| formula | space group | theory | average Bader charge of Ta [e] | average Bader charge of N [e] |
|---|---|---|---|---|
| tantalum nitride | P6̄2m | r²SCAN | 1.67 | -1.67 |